Calculated properties

TiNi3 on GaP(001) | DFT (r2SCAN) | interfacial energy per unit area (γ<sub>int</sub>) 0.77 J/m^2
interface between YNi<sub>3</sub> and c-BN(001) | DFT (r2SCAN) | interfacial energy per unit area (γ<sub>int</sub>) 3.46 J/m^2